At the HSE06 level, V_O–2H complex near the interface of a-HfO2 on a-InGaZn4O7 (distance from interface 2 into the amorphous InGaZn4O7: 0.9 Å) (remark: one site in one model; includes a wider rearrangement of the stack; not checked against measurements) shows a total binding energy with respect to 2 isolated H atoms (positive = stable), Fermi level at the a-InGaZn4O7 conduction band edge of 6.20 eV.

At the HISS level, V_O–2H complex near the interface of a-Al2O3 on a-InGaZn4O7 (distance from interface 1 into the amorphous Al2O3: 0.1 Å) (remark: one site in one model; not checked against measurements) shows a total binding energy with respect to 2 isolated H atoms (positive = stable), Fermi level at the a-InGaZn4O7 conduction band edge of 5.46 eV.

According to HISS, an O vacancy with added 2 H near the interface of amorphous Al2O3 on amorphous InGaZnO4 (1.5 Å into the amorphous InGaZnO4 from interface 1) (remark: one site in one model; the carrier is trapped on other atoms nearby; not checked against measurements) has a total binding energy with respect to 2 isolated H atoms (positive = stable), Fermi level at the a-InGaZnO4 conduction band edge of 5.60 eV.

According to HSE06, the oxygen vacancy after addition of 2 H in the near-interface region of Al2O3 (amorphous) on In2O3(001) (bixbyite) (distance from interface 1 into the amorphous Al2O3: 1.9 Å) (remark: one site in one model; includes a wider rearrangement of the stack; a lower structure may be missing; the passivant doesn't stay bonded at the defect; not checked against measurements) has a binding energy (positive if bound) relative to 2 free H atoms (Fermi level at the VBM of bixbyite In2O3) of 9.83 eV, a binding energy (positive if bound) relative to 2 free H atoms (Fermi level at mid-gap of bixbyite In2O3) of 7.23 eV and a binding energy (positive if bound) relative to 2 free H atoms (Fermi level at the CBM of bixbyite In2O3) of 4.63 eV.

At the HSE06 level, V_O–2H complex near the interface of a-HfO2 on a-InGa3Zn2O8 (distance from interface 2 into the amorphous HfO2: 0.1 Å) (remark: one site in one model; the defect moves or rebonds away from this site; a lower structure may be missing; the passivant doesn't stay bonded at the defect; includes a wider rearrangement of the stack; not checked against measurements) shows a binding energy of 2 H relative to free atoms (positive = bound), with the Fermi level at the valence band maximum of amorphous InGa3Zn2O8 of 9.99 eV, a total binding energy with respect to 2 isolated H atoms (positive = stable), Fermi level at the middle of the a-InGa3Zn2O8 band gap of 7.13 eV and a total binding energy with respect to 2 isolated H atoms (positive = stable), Fermi level at the a-InGa3Zn2O8 conduction band edge of 4.27 eV.

At the HISS level, an O vacancy with added 2 H near the interface of amorphous SiO2 on amorphous InGaZnO4 (3.3 Å into the amorphous InGaZnO4 from interface 1) (remark: one site in one model; includes a wider rearrangement of the stack; a lower structure may be missing; not checked against measurements) shows a binding energy against dissociation into 2 free H atoms (positive = bound), with charge +2 conserved of 4.86 eV.

At the HSE06 level, an In vacancy with added 2 H near the interface of amorphous HfO2 on amorphous In3GaZn2O8 (3.2 Å into the amorphous In3GaZn2O8 from interface 1) (remark: one site in one model; includes a wider rearrangement of the stack; the passivant doesn't stay bonded at the defect; not checked against measurements) shows a binding energy against dissociation into 2 free H atoms (positive = bound), with charge +1 conserved of 8.51 eV.

At the r2SCAN level, an O vacancy with added 2 H near the interface of amorphous HfO2 on amorphous In2O3 (1.3 Å into the amorphous In2O3 from interface 1) (remark: one site in one model; a nearby site is lower; a lower state of another sort isn't counted; a lower structure may be missing; not checked against measurements) shows a binding energy against dissociation into 2 free H atoms (positive = bound), with charge +2 conserved of 4.71 eV.

According to HSE06, V_O–2H complex near the interface of a-Al2O3 on a-In3GaZn2O8 (distance from interface 2 into the amorphous Al2O3: 0.4 Å) (remark: one site in one model; a nearby site is lower; a lower state of another sort isn't counted; includes a wider rearrangement of the stack; a lower structure may be missing; the passivant doesn't stay bonded at the defect; the defect moves or rebonds away from this site; its depth differs with its charge; not checked against measurements) has a binding energy of 2 H relative to free atoms (positive = bound), with the Fermi level at the valence band maximum of amorphous In3GaZn2O8 of 8.96 eV and a total binding energy with respect to 2 isolated H atoms (positive = stable), Fermi level at the middle of the a-In3GaZn2O8 band gap of 6.69 eV.

According to r²SCAN+rVV10, a Se vacancy with added 2 H near the interface of amorphous HfO2 on monolayer WSe2 (d = 1.6 Å from interface 1 into ML WSe2) (remark: one site in one model; not checked against measurements) has a binding energy against dissociation into 2 free H atoms (positive = bound), with charge 0 conserved of 5.23 eV, a binding energy against dissociation into 2 free H atoms (positive = bound), with charge -1 conserved of 5.23 eV, a binding energy against dissociation into 2 free H atoms (positive = bound), with charge -2 conserved of 5.38 eV, a binding energy (positive if bound) relative to 2 free H atoms (Fermi level at the VBM of monolayer WSe2) of 5.84 eV, a binding energy (positive if bound) relative to 2 free H atoms (Fermi level at mid-gap of monolayer WSe2) of 5.23 eV and a binding energy (positive if bound) relative to 2 free H atoms (Fermi level at the CBM of monolayer WSe2) of 5.33 eV.

At the r2SCAN level, an O vacancy with added 2 H near the interface of amorphous Al2O3 on amorphous SiO2 (1.2 Å into the amorphous Al2O3 from interface 1) (remark: one site in one model; the defect moves or rebonds away from this site; not checked against measurements) shows a binding energy against dissociation into 2 free H atoms (positive = bound), with charge +1 conserved of 4.18 eV.

At the HISS level, an O vacancy with added 2 H near the interface of nitrided SiO2 on the polar faces of 4H-SiC (0.9 Å into the amorphous SiO2 from interface 1, the Si face, (0001), of 4H-SiC against nitrided SiO2) (remark: one site in one model; not checked against measurements) shows a binding energy against dissociation into 2 free H atoms (positive = bound), with charge +2 conserved of 6.66 eV, a binding energy against dissociation into 2 free H atoms (positive = bound), with charge +1 conserved of 5.63 eV, a binding energy against dissociation into 2 free H atoms (positive = bound), with charge 0 conserved of 5.90 eV, a binding energy (positive if bound) relative to 2 free H atoms (Fermi level at the VBM of 4H-SiC) of 6.66 eV, a binding energy (positive if bound) relative to 2 free H atoms (Fermi level at mid-gap of 4H-SiC) of 5.90 eV and a binding energy (positive if bound) relative to 2 free H atoms (Fermi level at the CBM of 4H-SiC) of 5.90 eV.